formula	space group	case	method	remark	result	experiment
TiWZn6	P4/mmm, #123	(001) biaxial strain, ε = +3%	r2SCAN meta-GGA	-	near-Fermi-level density of states (DOS, window half-width ≈ 0.2 eV) 0.361 states/eV per atom	-
Fe3PtPd4	P4/mmm, #123	-	DFT (PBEsol)	-	total magnetic moment per atom 1.35 μB/atom	-
Mg6Cd2CN	P4/mmm, #123	-	SevenNet-0 (machine-learned potential)	-	wavenumber of the lowest-lying optical phonon at the Brillouin zone centre (negative if imaginary) 64.65 1/cm	-
corundum-type V2O3	R-3c	spins ferromagnetic	PBE+U	doubtful: it relaxed to a cell whose proportions differ from the given one's by over 8%	theoretical VBM–CBM gap 1.30 eV	V2O3 (phase not stated): band gap 0.66 eV (low-temperature insulating phase)
ordered CaAl0.25Ga0.75SiH	P3m1, #156	-	DFT (PBEsol)	-	theoretical VBM–CBM gap 0.00 eV	-
Ti2S3Se	-	sheet	r2SCAN meta-GGA	-	electron work function 5.66 eV	-
Ti2NbVSi4	Pmmm, #47	-	DFT (PBE)	-	ΔHf -0.42 eV atom⁻¹	-
MgZnO2	P3m1	at 10 GPa	DFT (PBE)	-	wavenumber of the lowest-lying optical phonon at the Brillouin zone centre (negative if imaginary) 127.9 1/cm; mean electronic dielectric constant ε∞ 3.662; static refractive index n(0) averaged over directions 1.914	-